Simulation summary

Calculations on a Sn substitutional on Sb (SnSb) in ordered AlP0.5Sb0.5 [P-4m2] (substitution level 1/8) with DFT-HSE06 (remark: doubtful) yield a net spin moment of the cell of 0.000 μB and a largest spin moment on one atom of 0.000 μB.

With PET-OMAD-S (machine-learned potential), we obtain for a neutral Sn-on-Cu antisite defect (SnCu) (site 3 of 3) in Cu5AuSn2 [Amm2] (32 atoms per supercell, pure elements as reference) a defect formation energy of 1.02 eV.

Calculations on ordered W0.5Mo0.5S0.25Se1.75 [Cm] with PBE+D3(BJ) yield a lattice constant a of 26.02 Å, a lattice constant b of 3.261 Å, a lattice constant c of 5.647 Å and a β of the conventional cell of 102.5 °.

Calculations on the (100) surface of NbPSe [Immm] (5.1 Å film) with PET-MAD-S 1.6 (machine-learned potential) yield a surface energy of 1.19 J/m2.

With DFT-PBE, we obtain for a neutral N vacancy (next to 3 Nb and 3 Ta) in Ta2NbN3 [P-6m2] (24-atom cell) a density of states within about 0.4 eV of the Fermi level of 0.255 states/eV per atom.

With DFT-r2SCAN, we obtain for MoRu3Cu2 [P-6m2] a density of states within about 0.4 eV of the Fermi level of 1.042 states/eV per atom.

With DFT-PBEsol, we obtain for HfCo2Si [P4/mmm] (remark: without LO-TO splitting) a top optical phonon of 356 cm-1.

With DFT-PBEsol, we obtain for Mg2Pt2TiMnO8 [C2/m] a density of 6.603 g/cm³, a mean distance to the nearest neighbour of 1.945 Å, a lattice constant a of 11.06 Å, a lattice constant b of 5.972 Å, a lattice constant c of 5.508 Å and a β of the conventional cell of 112.2 °.